Task: estimate the BEEF-vdW, on RPBE's structures result for a (100)-oriented thiospinel CuRh2S4 surface.
Answer: adsorption energy of H by BEEF-vdW -0.38 eV, adsorption energy of S by BEEF-vdW 0.03 eV and adsorption energy of H less that of S by BEEF-vdW -0.41 eV

Task: estimate the BEEF-vdW, on RPBE's structures result for a (201)-oriented intermetallic Th2Au2Sn surface [P4/mbm].
Answer: adsorption energy of H by BEEF-vdW -0.57 eV, adsorption energy of CO by BEEF-vdW -1.76 eV and adsorption energy of H less that of CO by BEEF-vdW 1.19 eV

Q: What does BEEF-vdW, on RPBE's structures give for the (001) facet of zirconium gallium carbide (Zr6GaC4) [Cmcm]?
A: The adsorption energy of H by BEEF-vdW is -1.24 eV.

Task: estimate the BEEF-vdW, on RPBE's structures result for the (012) facet of iron cobalt boride (FeCo3B4) [Pm].
Answer: adsorption energy of H by BEEF-vdW -0.29 eV, adsorption energy of CO by BEEF-vdW -1.48 eV and adsorption energy of H less that of CO by BEEF-vdW 1.20 eV